Computed values

free-standing defect-free H-phase WSe2 monolayer with one Al adatom, at 2% biaxial tensile strain by rev-vdW-DF2 on r2SCAN+rVV10 geometries (remark: the same calculation in r2SCAN+rVV10 missed its lab check; the saddle is unconfirmed) → energy relative to the free atom (at the transition state for passing through) 0.72 eV
the aqueous conversion of [SnF(H2O)3]⁺ (distorted seesaw, singlet) to [SnF(H2O)2]⁺ (trigonal pyramidal, singlet), balanced by liquid water by LC-ωPBE-D3(BJ)/SMD//B3LYP-D4 with no outer waters (remark: not checked against measurements) → standard Gibbs energy change at 25 °C -0.4 kJ/mol
Ta-substituted 2H-WS2 (P63/mmc, 4.17% of W replaced, N_Ta = 7.7×10²⁰ cm⁻³), bulk layered crystal, periodic array of neutral dopants, at the undoped r2SCAN+rVV10 lattice, no spin-orbit coupling by LAK on r2SCAN+rVV10 geometries (remark: not checked against measurements) → Fermi level below the valence band edge (undoped host with as many holes in rigid bands) 0.437 eV, density of states at the Fermi level (undoped host with as many holes in rigid bands) 3e+21 per eV per cm³
amorphous In-Zn-O with In:Zn = 5:1, In atom (bonded to 6 O; 3.99 Å from the defect) at an O vacancy holding one H (charge +1; as H on metal; the missing O was bonded to 3 In and 1 Zn; nearest metals In at 2.0 Å, Zn at 2.5 Å, In at 2.6 Å, In at 2.8 Å and In at 3.0 Å) by r2SCAN meta-GGA (remark: not checked against measurements; a learned potential made the glass; without the cell's charged background, about 0.2 eV higher per unit of positive charge; with the core hole its sign may differ) → initial-state In 1s binding-energy shift (relative to its element's mean in the defect-free film) -0.28 eV, initial-state In 1s binding-energy shift (relative to the same atom without the defect) 0.12 eV
Si (Fd-3m), As on Si's site at the intrinsic stacking fault on (111), charge 0, with its carrier, as in a heavily doped crystal, relative to its site in the bulk by PBEsol on rescaled r2SCAN geometries (VASP) (remark: not checked against measurements; may be wrong, to judge by measurements) → site energy (0.4 Å from the fault's middle, in hexagonal stacking) -0.039 eV, site energy (2.8 Å from the fault's middle, in hexagonal stacking) 0.003 eV
amorphous In-Ga-Zn oxide (In:Ga:Zn = 3:1:2), In atom (bonded to 5 O; 2.60 Å from the defect) at interstitial H (charge -1; as a hydroxyl; nearest metals Zn at 2.4 Å, Zn at 2.4 Å, Zn at 2.6 Å, In at 2.6 Å and In at 2.7 Å) by r2SCAN meta-GGA (remark: not checked against measurements; a learned potential made the glass; it may ionize in a larger cell; metals trap two of the electrons, and in HSE06 such forms are almost never as stable as charge +1; without the cell's charged background, about 0.2 eV higher per unit of positive charge; with the core hole its sign may differ) → initial-state In 1s binding-energy shift (relative to its element's mean in the defect-free film) 0.10 eV, initial-state In 1s binding-energy shift (relative to the same atom without the defect) 0.12 eV
noncentrosymmetric orthorhombic Pca2₁ polymorph of ZrO2, clamped to the polar phase's (111) plane at 0% biaxial strain, in its own lowest orientation by HSE06 on r2SCAN+rVV10 geometries (remark: not checked against measurements) → theoretical band gap 5.52 eV
Ru (0001), bare, reaction Ru(tmm)(CO)3 → C7H5O3Ru* + H* (by C-H scission; Ru(tmm)(CO)3 = tricarbonyl(trimethylenemethane)ruthenium) at a full inhibitor layer of methanesulfonic acid (bound by MeSO3H → CH3SO3* + ½ H2; 5.7 per nm²), 1.57 nm² cell, gas at 10 Pa by transition-state theory on r2SCAN+rVV10 (remark: not checked against measurements; a higher saddle may lie on the way; an inhibitor lifts off the surface, over an unknown barrier; includes a rearrangement of the surface; the inhibitors move aside, over an unknown barrier; with estimated vibrations) → log10 of the prefactor of the reaction from the adsorbed state in s⁻¹ (250 °C) 12.5, log10 of the rate constant of the reaction from the adsorbed state in s⁻¹ (250 °C) -14.1
SiC (P63mc), Al on Si's site at the C core of the basal 30° Shockley partial, 4H polytype, Burgers vector 1/3⟨1-100⟩, line along ⟨11-20⟩, glide plane (0001), core structure: glide set, with its core atoms paired along the line, one defect per 12.3 Å of line by HSE06 on r2SCAN geometries (remark: the same calculation in r2SCAN missed its lab check in Si) → binding energy to the dislocation (positive if they attract, Fermi level 0.46 eV above the valence band) 0.52 eV, binding energy to the dislocation (positive if they attract, Fermi level 2.39 eV above the valence band) 0.38 eV
Ca-substituted m-phase ZrO2 (P21/c) with a Ca cation fraction of 6.25% and a compensating O-vacancy fraction of 3.12%, clamped to the polar phase's (111) plane at +2% biaxial strain, in its own lowest orientation, one quasi-random Zr30Ca2O62 cell by r2SCAN+rVV10 → mean Born effective charge of Ca 2.51 e, mean Born effective charge of Zr 5.26 e, mean Born effective charge of O -2.63 e
gaseous SiEtF, name: ethylfluorosilicon by ωB97X-D3(BJ) → Si-C distance (center to ligand) 1.888 Å, Si-F distance 1.625 Å, C-Si-F angle 99 degrees
GaN, Mg-on-Ga substitution, charge 0, spin 1/2, about C1 symmetry, nucleus: Ga with 4 N at 1.94 to 1.95 Å, 4.85 Å from the atom with the most spin by DD-PBE0 on HSE06 geometries (remark: may not be the lowest state of this charge; the cell is far too small for this state) → quadrupole coupling eQVzz/h of ⁶⁹Ga 2.36 MHz, net spin on the atom (in its Voronoi cell) -0.001 electrons
Cu (Fm-3m), cleavage through a sheet of interstitial N in the (111) plane, 4.52 N per nm² or 1 per 4 primitive cells of the plane, neutral cell, cut between atomic planes 2.06 Å apart by PBEsol on rescaled r2SCAN geometries (remark: not checked against measurements) → change in the relaxed work of separation per N atom (its segregation energy from the crystal to the new surface, negative if it embrittles) -0.71 eV, relative change in the relaxed work of separation (from the pure crystal's) -15.7 %, relaxed work of separation (both faces together) 2.77 J/m²
a-SiO2 with a surface OH coverage of 4.1 per nm², reaction O-H* + MoO2Cl2 → O-MoO2Cl* + HCl at a full inhibitor layer of bis(dimethylamino)dimethylsilane (bound by SiMe2(NMe2)2 + H* → SiC4H12N* + C2H7N; 2.1 per nm²), less one molecule per cell,, 1.45 nm² cell, gas at 10 Pa by transition-state theory on r2SCAN+rVV10 (remark: not checked against measurements; one patch of a glass that a learned potential made; the reference layer relaxed to a lower form; the slab has a lower form; with estimated vibrations) → Arrhenius activation energy of desorption of the gaseous product (400 °C) 0.35 eV, log10 of the prefactor of desorption of the gaseous product in s⁻¹ (400 °C) 15.7, log10 of the rate constant of desorption of the gaseous product in s⁻¹ (400 °C) 13.1
free-standing (01-11) film of 2 cation layers cut from hexagonal (P-3m1) La2O3, indexed on a 3.9 × 3.9 × 6.1 Å cell, bare by one-shot HSE06 on r2SCAN+rVV10 orbitals and geometries (remark: this method missed its lab check; the k-mesh can miss a band edge) → ionisation energy (from the bulk band edge, mean of both faces) 5.93 eV
HfO2/SiO2 on Si0.5Ge0.5(001) strained to Si, model's 16 Si atoms bonded to three Ge and one Si in the Si0.5Ge0.5 in a stack by PBEsol on HSE06 geometries (remark: atoms' shifts narrowly missed their lab check; one small model of the interface; the alloy is an ordered stand-in; the frozen core made Si's shifts 12% too large in test molecules) → mean initial-state Si 2p binding-energy shift (relative to the mean line inside the Si0.5Ge0.5) 0.01 eV, lowest initial-state Si 2p binding-energy shift (relative to the mean line inside the Si0.5Ge0.5) -0.20 eV, highest initial-state Si 2p binding-energy shift (relative to the mean line inside the Si0.5Ge0.5) 0.17 eV
monoclinic HfO2 (P21/c), Si-on-Hf substitution paired with a F-on-O substitution, charge +1, at a 3-fold site of O, C1 symmetry, atom: the defect's Si, with 5 O as neighbours by HSE06 at r2SCAN's lattice → single-atom (Einstein) wavenumber (stiffest axis, with all other atoms held) 550 cm-1
gas-phase dissociation Rh(dmae)⁻ → Rh + dmae⁻, dmae: 2-dimethylaminoethoxo by ωB97M-V//ωB97X-D3(BJ) (remark: not checked against measurements; a ground state's spin is unsure; an atom's spin-orbit lowering may be too small) → dissociation energy at 0 K 2.00 eV
cubic Sc2O3, H at an interstitial site paired with a Sc-site vacancy, charge -2, on the Sc site with 6 O at 2.08 to 2.16 Å, atom: O with 1 H at 0.99 Å and 3 Sc at 2.17 to 2.23 Å, 1.0 Å from the defect by r2SCAN meta-GGA → Bader charge of O (ground state) -1.42 e, change in the Bader charge of O (from the perfect crystal) -0.04 e
fluorinated α-Al2O3(0001), with 10.2 F per nm², reaction Al(NMe2)2* + F* + HNMe2(g) → Al(NMe2)3* + HF(g) at a top Al atom (originally bonded to 3 F and 3 O), in a rebuilt form of the surface, 1.37 nm² cell by RPBE//r2SCAN+rVV10 (remark: not checked against measurements; a state may be metastable; the starting site has a lower form; the surface has many rebuilt forms, and lower ones may exist) → reaction energy of the ligand's uptake 2.03 eV
5-ML MoS2 with AbA/CaC/AcA/CbC/BcB interlayer registry, sites lettered from the bottom, anions in capitals by DFT-LDA (remark: not checked against measurements; the LDA lacks long-range dispersion) → interlayer binding energy (per interface) 12.72 meV/Å²
aqueous-phase deprotonation reaction [Cu(C2H8N2)(H2O)3]²⁺ → [Cu(C2H8N2)(OH)(H2O)2]⁺ + H⁺, ligand, in any protonation state: ethylenediamine by r2SCAN-D4/SMD//B3LYP-D4 with no outer waters and a literature proton hydration energy (remark: the same calculation in ωB97M-V/SMD missed its lab check; the method's mean absolute error on like measurements is 4.0 log units) → pKa at 25 °C 6.6
underdense amorphous InGaZnO4 of density 5.24 g/cm³, O atom (bonded to 3 In and 1 Ga at 1.86 to 2.36 Å), defect-free, quenched sample 5 by r2SCAN meta-GGA (remark: such values missed their lab check; a learned potential made the glass) → quadrupole coupling C_Q of ¹⁷O 2.29 MHz, field-gradient asymmetry η 0.76
gas-phase reaction SiH3(OH) → SiH3 + OH by a collision-limit estimate on r2SCAN-D4//PBE0-D3(BJ) (remark: not checked against measurements) → log10 of an upper bound on the high-pressure rate constant in s⁻¹ (200 °C) -36.3, log10 of an upper bound on the high-pressure rate constant in s⁻¹ (300 °C) -27.0, log10 of an upper bound on the high-pressure rate constant in s⁻¹ (400 °C) -20.4